Calculated properties

monoclinic hafnium dioxide, S replacing O adjacent to an O vacancy (SO–VO), charge -1, spin 1/2, on the O site with 3 Hf at a mean 2.08 Å and the O site with 3 Hf at a mean 2.08 Å, about C1 symmetry, nucleus: Hf with 7 O at 2.05 to 2.24 Å, 3.49 Å from the atom with the most spin | HSE06 (remark: this charge is never the stable one) | N↑ − N↓ in the atom's Voronoi cell: 0.011 electrons | d contribution to the site's PAW-sphere spin magnetisation: 0.011 electrons
4H-silicon carbide, Mg replacing Si adjacent to P replacing C (MgSi–PC), 4H polytype, charge 0, spin 1/2, on the quasi-cubic site of C and the quasi-cubic site of Si, about Cs symmetry, nucleus: Si with 3 C at 1.86 to 1.88 Å and 1 P at 2.15 Å, 5.21 Å from the atom with the most spin | PBEsol on HSE06 geometries | N↑ − N↓ in the atom's Voronoi cell: 0.012 electrons
zinc blende indium(III) phosphide (F-43m), Se replacing P adjacent to an In vacancy (SeP–VIn), charge -1, spin 1/2, about Cs symmetry, nucleus: P with 4 In at 2.56 to 2.58 Å, 4.06 Å from the atom with the most spin, mean of 2 alike | PBEsol on HSE06 geometries | N↑ − N↓ in the atom's Voronoi cell: 0.048 electrons
diamond (carbon), substitutional Au (AuC), charge +2, spin 1/2, about C3v symmetry, nucleus: C with 4 C at 1.52 to 1.55 Å, 2.25 Å from the atom with the most spin, mean of 3 alike | r²SCAN on HSE06 geometries | N↑ − N↓ in the atom's Voronoi cell: 0.037 electrons
quartz (silicon dioxide) (P3221), Ge replacing Si adjacent to Zr replacing Si (GeSi–ZrSi), charge -1, spin 1/2, about C1 symmetry, nucleus: Si with 4 O at 1.59 to 1.64 Å, 3.08 Å from the atom with the most spin | DD-PBE0 on HSE06 geometries (remark: a lower, rearranged state exists) | N↑ − N↓ in the atom's Voronoi cell: 0.007 electrons
rutile stannic oxide, In replacing Sn adjacent to In replacing Sn (InSn–InSn), charge -1, spin 1/2, about Cs symmetry, nucleus: Sn with 6 O at 2.01 to 2.12 Å, 2.12 Å from the atom with the most spin | r²SCAN on HSE06 geometries | N↑ − N↓ in the atom's Voronoi cell: -0.007 electrons
silicon-I, substitutional Sn adjacent to a Cr interstitial (Sn_Si–Cr_i), charge +1, spin 5/2, about C2v symmetry, nucleus: Si with 4 Si at 2.32 to 2.36 Å, 4.83 Å from the atom with the most spin, mean of 2 alike | DD-PBE0 on HSE06 geometries | N↑ − N↓ in the atom's Voronoi cell: 0.018 electrons
hexagonal lanthanum(III) oxide, Y replacing La adjacent to Y replacing La (YLa–YLa), charge +1, spin 1/2, about Cs symmetry, nucleus: La with 7 O at 2.33 to 2.93 Å, 2.93 Å from the atom with the most spin | DD-PBE0 on HSE06 geometries | N↑ − N↓ in the atom's Voronoi cell: -0.001 electrons
HfSiO4 (I41/amd), P on Si's site next to Ti on Hf's site, charge -3, spin 1, about C1 symmetry, nucleus: P with 3 O at 1.56 to 1.60 Å and 1 Si at 2.33 Å, part of the defect, 2.88 Å from the atom with the most spin | r²SCAN on HSE06 geometries | N↑ − N↓ in the atom's Voronoi cell: 0.015 electrons
sinoite (disilicon dinitride oxide), B replacing Si adjacent to antisite O on the N sublattice (BSi–ON), charge -1, spin 1/2, about C1 symmetry, nucleus: Si with 1 O at 1.64 Å, 3 N at 1.71 to 1.78 Å and 1 B at 2.27 Å, 2.27 Å from the atom with the most spin | PBEsol on HSE06 geometries (remark: this charge is never the stable one) | N↑ − N↓ in the atom's Voronoi cell: 0.110 electrons
monoclinic zirconium oxide, F replacing O adjacent to a F interstitial (F_O–F_i), charge +1, spin 1/2, on the O site with 3 Zr at a mean 2.09 Å, about C1 symmetry, nucleus: F with 1 O at 2.09 Å, 3 Zr at 2.18 to 2.63 Å and 1 F at 2.24 Å, part of the defect, 2.09 Å from the atom with the most spin | HSE06 | N↑ − N↓ in the atom's Voronoi cell: 0.126 electrons | local s-channel spin population (PAW-sphere projection): 0.003 electrons | net p-electron spin within the atom's projector augmented-wave sphere: 0.123 electrons
beta-silicon nitride, B replacing Si adjacent to antisite Si on the N sublattice (BSi–SiN), charge +1, spin 1/2, on the N site with 3 Si at a mean 1.73 Å, about C1 symmetry, nucleus: Si with 1 N at 1.94 Å, 1 B at 2.17 Å and 2 Si at 2.21 Å, part of the defect and with the most spin | r²SCAN on HSE06 geometries | N↑ − N↓ in the atom's Voronoi cell: 0.346 electrons